Computed values

PBE0-D3(BJ)/SMD//B3LYP-D4 predicts that hydrolysis of the Si–N bond in the SiCN cluster model SiF3-N(CH3)SiH3 by H2O in aqueous solution (extra explicit H2O: 3, medium: pure water, mechanism: associative) (remark: this method missed its lab check; no saddle was found, so a constrained structure stands in for it) has a Gibbs energy of the third transition state relative to the separated reactants (Si-N breaks, 25 °C) of -14.1 kJ/mol. PBE0-D3(BJ)/SMD//B3LYP-D4 predicts that the splitting of the Si–Si bond of the SiGe model cluster SiF3-Si(SiH3)(GeH3)2 in water with HF2⁻ as the etching species (3 extra explicit H2O, [etchant] = 1 M, associative pathway) (remark: this method missed its lab check; the vibrations don't confirm a saddle) has a Gibbs energy of the third transition state relative to the separated reactants (Si-Si breaks, 25 °C) of 27.5 kJ/mol.